{"formula": "CuRh", "sg": "P4/mmm", "xc": "PBE", "bulk resistivity × MFP, c direction [10⁻¹⁶ Ω m²]": 5.593}
{"formula": "(110) cubic gallium nitride surface", "case": "4.8 Å thick", "xc": "PBE", "ionization potential [eV]": 5.57, "measured": "GaN (P63mc): ionisation energy 7.5 eV (p-type; sum of electron affinity and band gap)"}
{"formula": "(11-20) CuPt-ordered Ga0.5Al0.5As surface", "case": "4.1 Å thick", "xc": "HSE06@PBE", "ionization potential [eV]": 5.83}
{"formula": "ordered Zn0.6Cd0.4S0.6Se0.4", "sg": "No. 8", "xc": "revPBE+D3(BJ)", "remark": "doubtful: it includes the strain energy of another functional's geometry", "formation energy per atom [eV per atom]": -0.73}
{"formula": "3R graphite (carbon)", "case": "B substitutional, site fraction 1/32", "xc": "MACE-MPA-0 (machine-learned potential)", "remark": "doubtful: it includes the strain energy of another functional's geometry", "energy of substitution [eV]": 0.63}
{"formula": "LaZnSbO", "sg": "P4/nmm", "case": "(100) surface, 8.4 Å film", "xc": "r2SCAN", "ionization potential [eV]": 3.07}
{"formula": "TiSi (titanium monosilicide)", "sg": "No. 65", "case": "(010) surface, 22.7 Å thick", "xc": "PBEsol", "average nearest-neighbour interatomic distance [Å]": 2.616, "film thickness (nucleus to nucleus) [Å]": 20.72, "shortest nearest-neighbor distance [Å]": 2.615}
{"formula": "(100) Cs2NF surface", "sg": "No. 44", "case": "5.6 Å thick", "xc": "PBEsol", "γ_surf [J/m²]": -1.13}
{"formula": "MgCdZnO3", "sg": "Cm", "case": "Fe substituting for Zn, 1 in 6", "xc": "PBEsol", "energy of substitution [eV]": 1.05}
{"formula": "(010) ordered Mg0.2Cd0.4Zn0.4Te surface", "sg": "No. 44", "case": "6.7 Å thick", "xc": "r2SCAN", "conduction band minimum below the vacuum level [eV]": 3.55}
{"formula": "Sn3S2Te2Se2", "case": "free-standing 2D crystal", "xc": "PBEsol", "remark": "doubtful", "conduction band minimum below the vacuum level [eV]": 5.26}
{"formula": "(110) L10 NiPd surface", "case": "7.7 Å thick", "xc": "EAM (force field)", "γ_surf [J/m²]": 1.64}